Calculated properties

* Ta(CH3O)3(NH)_ad + H_ad → Ta(CH3O)2(NH)_ad + CH3OH_ad on TaN(10-11) (ε phase, N-terminated): optB88-vdW//rev-vdW-DF2 (remark: this method puts whole depositions too far uphill) ΔE_rxn (species adsorbed separately) 0.92 eV
* loss of one H atom from adsorbed CH3C(CH2)NCHCHN to the surface, forming CH2C(CH2)NCHCHN* and H*, on Al-terminated NiAl(100): r2SCAN+rVV10//rev-vdW-DF2 (remark: not checked against measurements) ΔE_rxn (species adsorbed separately) -0.65 eV
* hydroxylated monoclinic HfO2(001), with 7.6 bridging OH per nm², reaction O-H* + O-Mg(C5H5)* → (O)2Mg* + CpH (later ligand exchange; following O-H* + MgCp2 → O-Mg(C5H5)* + CpH; the grafted Mg is bonded to two O and one OH of the surface), 1.06 nm² cell: r2SCAN+rVV10 (remark: not checked against measurements) reaction energy ΔE with the products at infinite separation 2.50 eV, ΔE (reaction, separated products, best site found) 1.65 eV, reaction energy to the adsorbed products, before desorption 1.18 eV, energy cost of releasing the product molecule from the surface into the gas phase 1.32 eV
* clean GaN(0001) with N adatoms, strained by −1.5% in its plane, reaction 2 N (adatoms) → N2(g) (desorption of a group V dimer) at two adatoms in neighbouring hollows (bare N and bare N), not counting the cost of moving one adatom there from the 2×2 pattern, 1.02 nm² cell: rev-vdW-DF2//r2SCAN+rVV10 (remark: not checked against measurements) ΔE_rxn (separated products) -0.03 eV
* surface reaction MoO2Br2* + H* → MoO2Br* + HBr* on the Si-terminated Mo5Si3(110) surface: r2SCAN+rVV10//rev-vdW-DF2 (remark: this method puts whole depositions too far uphill) ΔE_rxn (species adsorbed separately) 1.42 eV
* SiIOCH(CH3)2* dissociating to CH3CH(CH3)O* + SiI* on Si/Ti-terminated C54 TiSi2(131) in the a < b < c axis convention: rev-vdW-DF2 (remark: not checked against measurements) ΔE_rxn (species adsorbed separately) -0.31 eV
* Si0.5Ge0.5(100)-(2×1), with one Cl on each dimer atom, etch step (*Si)SiCl3 + HCl(g) → *SiH + SiCl4(g) (HCl breaking the last Si-Si back bond; once the site has reacted with 2 HCl), at the Si that starts bonded to Cl at 2.04, Cl at 2.04, Cl at 2.04 and Si at 2.38 Å, whose 2.38 Å bond breaks, 1.22 nm² cell: RPBE//r2SCAN+rVV10 (remark: not checked against measurements; includes the strain of a crowded layer; may include the relief of strain in an etched pit; one random arrangement of the alloy) overall reaction energy (isolated reactants to isolated products) -2.49 eV, ΔE_rxn from isolated reactants to adsorbed products (before desorption) -2.22 eV, energy required to desorb the volatile reaction product -0.27 eV
* N2O* → NO* + N* on Mo(110) already carrying 4.5 × 10¹⁴ N(CH3)2/cm², surface cell area 1.12 nm²: RPBE//rev-vdW-DF2 (remark: not checked against measurements; an adsorbed state may be short-lived; it may split as it lands; the layer rearranges into a higher form than its reference, and a lower one may exist) ΔE_rxn (species adsorbed separately) -2.18 eV
* amorphous phase of Na2Si2O5, reaction Na-O + HF → Na-F + H-O of one molecule with one Na-O bond, at one 2.39 Å bond picked as typical, with the attacked Na bonded to 4 O, and the leaving O to 1 Si and 5 Na at angles of 80°, 81°, 105°, 117° and 155° to the bond: PBE0-D3(BJ) on r2SCAN+rVV10 geometries (remark: the same calculation in r2SCAN+rVV10 missed its lab check on reaction energies; a learned potential made the glass; other bonds change too; the search is unsure in glasses with a metal; the molecule falls apart with no barrier) reaction energy ΔE referenced to the isolated molecule and the bare glass, negative if favorable -0.89 eV
* the reaction Ni(CO)* → Ni* + CO* on Ni-terminated δ-Ni2Si(100) (axes b < a < c) precovered with 15.3 Si per nm², 1.05 nm² cell: rev-vdW-DF2 (remark: this method puts whole depositions too far uphill; the surface itself rearranges) ΔE_rxn (species adsorbed separately) 0.64 eV
* hfac(ads) + O(ads) → CF3C(O)CC(CF3)O(ads) + OH(ads) on Ir(100), hfac: hexafluoroacetylacetonate: r2SCAN+rVV10//rev-vdW-DF2 (remark: not checked against measurements) ΔE_rxn (species adsorbed separately) -0.38 eV
* reaction Zr(C2H5)Cp2Cl* → Zr(C2H4)Cp2Cl* + H* on Al-terminated D023-ZrAl3(110): RPBE//rev-vdW-DF2 (remark: this method puts whole depositions too far uphill) ΔE_rxn (species adsorbed separately) 0.24 eV
* reaction Rh(MeCp)* → Rh(cyclo[C(CH2)CHCHCHCH])* + H* on Rh(100): rev-vdW-DF2 (remark: this method puts whole depositions too far uphill; a ligand is bound by another atom than usual; an adsorbate's ring lies on the surface, and has nearly left its metal) ΔE_rxn (species adsorbed separately) -0.45 eV
* silicon (100) surface in the 2×1 reconstruction with one hydrogen atom at each end of every dimer, etch step H2O2(g) → H2O (near the surface, with no covalent bond to it) + O (on the site's neighbour Si and a further Si), with the surface's Si-Si parted (the first reaction of H2O2 near the Si-Si back bond of (*Si)2(*SiH)SiH; biaxially strained by -2%), 1.14 nm² surface cell: r2SCAN+rVV10 (remark: not checked against measurements; a structure isn't fully relaxed) reaction energy ΔE_r (product relative to isolated reactants) -2.39 eV
* loss of one F atom from adsorbed CF4 to the W(110) surface, leaving CF3* and F*: r2SCAN+rVV10//rev-vdW-DF2 (remark: not checked against measurements) ΔE_rxn (species adsorbed separately) -1.85 eV
* β-Si3N4(0001) with NH2 and NH coverages of 6.0 and 6.0 nm⁻², etch step (*N)2Si(OH)2 + H2O(g) + H2O(g) → (*N)Si(OH)3 + *NH + H2O(g) (H2O breaking the Si-N back bond, with a second H2O as the proton's relay; once the site has reacted with 1 H2O; the site also has a dative bond to *NH2), 1.50 nm² surface cell: RPBE//r2SCAN+rVV10 (remark: not checked against measurements; includes the relief of any strain from the step before; other bonds change too) overall reaction energy (isolated reactants to isolated products) -1.07 eV, ΔE_rxn from isolated reactants to adsorbed products (before desorption) -1.44 eV